## SrCaZr2O6 [P4/mmm]
DFT (PBEsol) results
conduction-band effective mass: 0.49 m0

## C10H6Cl2N2S2 [P-1]
rVV10 results
conduction-band effective mass: 0.87 m0

## Al<sub>2</sub>In<sub>4</sub>SbPAs<sub>4</sub> [#8]
PBEsol+D3(BJ) results
conduction-band effective mass: 0.03 m0

## Sb<sub>4</sub>SSe<sub>3</sub>Te<sub>2</sub> [#160], -3% biaxial strain in the (0001) plane
r2SCAN+D3(BJ) results
conduction-band effective mass: 0.25 m0

## C6Br4O6Ru2 [C2/m], +1.2% shear strain between [100] and [010]
HSE06+D3 results
remark: doubtful
conduction-band effective mass: 3.36 m0

## SrPb<sub>2</sub>SnTe<sub>3</sub>S [#6], on the lattice of CaPb2SnTe3S
r2SCAN meta-GGA results
conduction-band effective mass: 0.30 m0

## Na3Ag3As2 [R-3m]
AM05 results
conduction-band effective mass: 0.14 m0

## KCaSbCl<sub>6</sub> [#149]
TASK results
remark: doubtful
conduction-band effective mass: 2.07 m0

## Ba<sub>2</sub>YInAg<sub>2</sub>S<sub>2</sub>Se<sub>4</sub> [#12], +1.5% uniaxial strain along [100], other dimensions held
HSE06 hybrid DFT results
conduction-band effective mass: 0.24 m0

## CsNa<sub>2</sub>TaSe<sub>3</sub>O [#8]
r2SCAN meta-GGA results
conduction-band effective mass: 1.53 m0

## K<sub>2</sub>ZrTiO<sub>6</sub> [#8], +1.6% uniaxial strain along [100], other dimensions held
DFT (PBEsol) results
conduction-band effective mass: 1.42 m0

## B<sub>3</sub>Al<sub>4</sub>As<sub>6</sub>P [#44]
r2SCAN meta-GGA results
conduction-band effective mass: 0.35 m0